{"formula": "inward diffusive transport of N at the mixed Si–Ti termination of TiSi(210)", "case": "axes b < c < a, 1.0 N atoms/nm², from its most stable site on the surface to that up to 2.15 Å deep", "xc": "RPBE on rescaled rev-vdW-DF2 geometries", "remark": "not checked against measurements; a lower route may have been missed", "overall barrier (without zero-point energy) [eV]": 1.39}
{"formula": "hydroxylated wurtzite ZnO(0001) with 5.6×10¹⁴ cm⁻² bridging OH groups", "case": "reaction O-GaCl2* + H2O → O-GaCl(OH)* + HCl (co-reactant's ligand exchange; following O-H* + GaCl3 → O-GaCl2* + HCl; the grafted Ga is bonded to one O and one OH of the surface), periodic surface cell, 1.08 nm²", "xc": "ωB97M-V//r²SCAN+rVV10", "remark": "r2SCAN+rVV10 missed its lab check on barriers; the barrier may be largely the molecule's release from another site; the path ends above the lowest product, and the step's own rise may be far lower; the polar slab has an unscreened field; the products lie above the transition state; the reference surface relaxed to a lower form; the saddle covers only part of the step", "overall barrier (largest rise from any state to a later one, desorption included) [eV]": 3.09}
{"formula": "hydroxylated monoclinic HfO2(-111) with 2.3 terminal and 2.3 bridging OH/nm²", "case": "reaction O-H* + V(NMe2)4 → O-V(NMe2)3* + HNMe2 (first ligand exchange), periodic surface cell, 1.31 nm²", "xc": "RPBE//r²SCAN+rVV10", "remark": "r2SCAN+rVV10 missed its lab check on barriers; a lower path may exist; the path ends above the lowest product, and the step's own rise may be far lower", "overall barrier (largest rise from any state to a later one, desorption included) [eV]": 1.47}
{"formula": "H-terminated 4H-SiC(0001) (one H per surface Si atom)", "case": "etch step (*C)3Si• + Cl2(g) → (*C)3SiCl + Cl(g) (the dangling bond taking Cl from Cl2), supercell cross-section 0.98 nm²", "xc": "HSE06-D3(BJ)//r²SCAN+rVV10", "remark": "this method missed its lab check on barriers; its electronic state is in doubt; no saddle was found; on the hexagonally stacked one of this polytype's two terraces; semilocal DFT tends to lower or remove radicals' barriers", "overall barrier (largest rise from any state to a later one, desorption included) [eV]": 0.24}
{"formula": "NH2/NH-terminated β-Si3N4(0001) (6.0 and 6.0 nm⁻², respectively)", "case": "reaction N-Si(NCO)3* + NH3 → N-Si(NCO)2(NH2)* + HNCO (co-reactant's ligand exchange; following N-H* + Si(NCO)4 → N-Si(NCO)3* + HNCO; the grafted Si is bonded to one NH of the surface), slab area 1.50 nm² per cell", "xc": "RPBE//r²SCAN+rVV10", "remark": "r2SCAN+rVV10 missed its lab check on barriers; a higher saddle may lie on the way; other bonds change too", "overall barrier (largest rise from any state to a later one, desorption included) [eV]": 0.83}
{"formula": "hydroxylated (010) surface of β-Ga2O3 with terminal and bridging OH densities of 5.8 and 5.8 nm⁻², respectively", "case": "reaction O-H* + HfCl4 → O-HfCl3* + HCl (first ligand exchange), periodic surface cell, 1.37 nm²", "xc": "rev-vdW-DF2//r²SCAN+rVV10", "remark": "r2SCAN+rVV10 missed its lab check on barriers; a higher saddle may lie on the way; the path ends above the lowest product, and the step's own rise may be far lower", "overall barrier (largest rise from any state to a later one, desorption included) [eV]": 1.63}
{"formula": "inward migration of C at the mixed Si/Ti-terminated (131) surface of C54-TiSi2", "case": "axes a < b < c, 1.4 C atoms/nm², from its most stable site up to 2.15 Å deep to that 2.15 to 4.3 Å deep", "xc": "RPBE on rescaled rev-vdW-DF2 geometries", "remark": "not checked against measurements; a host atom moved far off its site", "overall barrier (without zero-point energy) [eV]": 1.37}
{"formula": "inward transport of Cl at the Si-terminated hexagonal MoSi2(10-11) surface", "case": "1.4 chlorine atoms nm⁻², surface to subsurface (depth ≤ 2.15 Å), most stable site in each region", "xc": "r²SCAN+rVV10 on rescaled rev-vdW-DF2 geometries", "remark": "not checked against measurements; a lower route may have been missed; the saddle leads to a state with a displaced host atom", "overall barrier (without zero-point energy) [eV]": 8.28}
{"formula": "B out-diffusion at the Cu(110) surface", "case": "B areal density 1.8 nm⁻², from the energetically preferred site 2.15–4.3 Å below the surface to that in the top 2.15 Å", "xc": "BEEF-vdW on rescaled rev-vdW-DF2 geometries", "remark": "not checked against measurements", "overall barrier (without zero-point energy) [eV]": 0.44}
{"formula": "(101) face of α-cristobalite (SiO2) bearing 4.9 single silanols (≡Si–OH) per square nanometre", "case": "reaction O-H* + Al(NMe2)3 → O-Al(NMe2)2* + HNMe2 (first ligand exchange), slab area 1.63 nm² per cell", "xc": "HSE06-D3(BJ)//r²SCAN+rVV10 with a ωB97M-V cluster correction", "remark": "r2SCAN+rVV10 missed its lab check on barriers; no saddle was found; the barrier from the intact adsorbed state is unknown; the path ends above the lowest product, and the step's own rise may be far lower", "overall barrier (largest rise from any state to a later one, desorption included) [eV]": 1.81}
{"formula": "hydroxylated monoclinic ZrO2(001) with 7.5×10¹⁴ cm⁻² bridging OH groups", "case": "reaction O-H* + O-Hf(C5H5)(NMe2)2* → (O)2Hf(C5H5)(NMe2)* + HNMe2 (later ligand exchange; following O-H* + HfCp(NMe2)3 → O-Hf(C5H5)(NMe2)2* + HNMe2; the grafted Hf is bonded to two O and one OH of the surface), periodic surface cell, 1.07 nm²", "xc": "r²SCAN+rVV10", "remark": "this method missed its lab check on barriers; the path ends above the lowest product, and the step's own rise may be far lower", "overall barrier (largest rise from any state to a later one, desorption included) [eV]": 0.94}
{"formula": "H-covered Si(001)-2×1, strained by −1.5% in its plane", "case": "reaction H* + H* → H2(g) (recombinative desorption; both atoms leave one Si atom) with both atoms from the first of two neighbouring top atoms that aren't dimerised (SiH-H and SiH-H), 2.29 nm² cell", "xc": "r²SCAN+rVV10", "remark": "this method missed its lab check on barriers; a higher saddle may lie on the way; includes a rearrangement after desorption", "overall barrier (largest rise from any state to a later one, desorption included) [eV]": 1.94}